[DFT-r2SCAN] K6OTe2 (Fm-3m): lowest optical phonon frequency at Γ (imaginary shown as negative) = 39.23 cm^-1